First-principles data

[r²SCAN] Cu2SeTe (No. 25), neutral vacant selenium site, periodic cell with 32 atoms: N(E) within ~0.4 eV of EF = 0.453 states/eV per atom
[GGA-PBE] Ti2CN (No. 166), molybdenum-for-titanium substitution, 1-in-14 replacement: N(E) within ~0.4 eV of EF = 0.309 states/eV per atom
[r²SCAN] IrRh2Al3 (No. 65), neutral rhodium-on-aluminum antisite (next to 2 Ir and 6 Rh), periodic cell with 24 atoms: N(E) within ~0.4 eV of EF = 0.337 states/eV per atom
[GGA-PBEsol] LiIn (No. 221), neutral lithium-on-indium antisite, periodic cell with 32 atoms: N(E) within ~0.4 eV of EF = 0.312 states/eV per atom
[MS2] Li3Au (Fm-3m): N(E) within ~0.4 eV of EF = 0.321 states/eV per atom
[DFT-LDA] Hf3SnSe8 (P-3m1): N(E) within ~0.4 eV of EF = 0.198 states/eV per atom
[GGA-PBEsol] hexagonal NiTe: N(E) within ~0.4 eV of EF = 0.611 states/eV per atom
[GGA-PBE] CuPt-ordered Ga2AsSb, silicon-for-arsenic substitution, 1-in-7 replacement: N(E) within ~0.4 eV of EF = 0.134 states/eV per atom
[TPSS] rock-salt InN (Fm-3m): N(E) within ~0.4 eV of EF = 0.016 states/eV per atom
[optB88-vdW] In3Te4 (R-3m), P substituting for Te (3-fold site), 1 in 16 (remark: doubtful: the average over energy may be far from the value at the Fermi level itself, and can even change the other way): N(E) within ~0.4 eV of EF = 0.257 states/eV per atom
[GGA-PBE] NbSeTe (No. 187) (remark: doubtful): N(E) within ~0.4 eV of EF = 0.807 states/eV per atom
[rev-vdW-DF2] HfTiSe2Te2 (No. 156), neutral tellurium-on-selenium antisite (next to 3 Ti), periodic cell with 24 atoms: N(E) within ~0.4 eV of EF = 0.312 states/eV per atom
[r2SCAN+D3(BJ)] Pt3SSe5 (Cm), P substituting for Se (site 5 of 5), 1 in 15: N(E) within ~0.4 eV of EF = 0.174 states/eV per atom
[r²SCAN] FeCoPd (No. 44): N(E) within ~0.4 eV of EF = 0.823 states/eV per atom, spin polarization ratio near the Fermi energy = -69.61 %, maximum local spin moment = 3.023 Bohr magnetons
[GGA-PBE] IrPtAl2 (No. 123), neutral aluminum-on-platinum antisite, periodic cell with 32 atoms: N(E) within ~0.4 eV of EF = 0.278 states/eV per atom
[GGA-PBE] Nb3CN2 (Amm2), neutral C interstitial, 30-atom cell: N(E) within ~0.4 eV of EF = 0.270 states/eV per atom
[GGA-PBEsol] Fe3CoPtNi (No. 99), aluminum-for-iron substitution (next to 4 Co, 4 Fe and 4 Pt), doped with 16.7% aluminum: N(E) within ~0.4 eV of EF = 0.904 states/eV per atom, spin polarization ratio near the Fermi energy = -58.23 %, total magnetization of the cell = 18.31 Bohr magnetons, maximum local spin moment = 2.817 Bohr magnetons
[LDA (VWN)] ThSc3As4 (No. 221): N(E) within ~0.4 eV of EF = 0.294 states/eV per atom
[r²SCAN] HfZr2TiN4 (Pmm2): N(E) within ~0.4 eV of EF = 0.283 states/eV per atom
[GGA-PBE] MoN (P31c), C substituting for N (site 2 of 2), 1 in 16: N(E) within ~0.4 eV of EF = 0.425 states/eV per atom
[GGA-PBEsol] Ti3Se4 (No. 176): N(E) within ~0.4 eV of EF = 0.555 states/eV per atom
[GGA-PBEsol] Li3Mg3Hg2 (P-6m2), neutral Li-on-Mg antisite, 24-atom cell (remark: doubtful): N(E) within ~0.4 eV of EF = 0.353 states/eV per atom
[r²SCAN] Zr2TiN3 (No. 164), hafnium-for-titanium substitution, 1-in-4 replacement: N(E) within ~0.4 eV of EF = 0.336 states/eV per atom
[GGA-PBEsol] Pt3TeSSe4 (No. 8) (remark: doubtful): N(E) within ~0.4 eV of EF = 0.276 states/eV per atom
[GGA-PBE] W3AlC2 (No. 194), gallium-for-aluminum substitution, doped with 25% gallium: N(E) within ~0.4 eV of EF = 0.607 states/eV per atom
[PW91] La2GaAl2As (Imm2), neutral La-on-Ga antisite, 30-atom cell: N(E) within ~0.4 eV of EF = 0.448 states/eV per atom
[DFT-LDA] HfGe (P-3m1): N(E) within ~0.4 eV of EF = 0.660 states/eV per atom
[rVV10] NbNiSi (No. 216), platinum-for-nickel substitution, 1-in-8 replacement: N(E) within ~0.4 eV of EF = 0.696 states/eV per atom
[GGA-PBEsol] TiNbCN (No. 160), chlorine-for-carbon substitution, doped with 7.69% chlorine: N(E) within ~0.4 eV of EF = 0.364 states/eV per atom
[GGA-PBEsol] RuPtO4 (No. 65), nitrogen-for-oxygen substitution (next to 1 Pt and 2 Ru), 1-in-16 replacement: N(E) within ~0.4 eV of EF = 0.525 states/eV per atom
[r²SCAN] nickeline (NiAs), (11-20) slab, 9.1 Å thick layer: N(E) within ~0.4 eV of EF = 0.515 states/eV per atom
[BLYP] NbRuCuAl (No. 47), neutral vacant ruthenium site, periodic cell with 32 atoms: N(E) within ~0.4 eV of EF = 0.620 states/eV per atom